Crystal & Symmetry & Case & Theory & Result \\
\hline
ordered Sn0.25Ge0.5Si0.25O2 & Pmmm & ε_biax = -1.5% in the (001) plane & PBE & static k value 15.9 \\
ZnLa4HgSe8 & I-4 & +1% biaxial strain in the (001) plane & PBE & harmonic average of the effective mass of holes over crystal directions 0.823 mₑ; strain energy 1.125 meV atom⁻¹; average of the two in-plane principal stresses (tension taken as positive) 0.594 GPa \\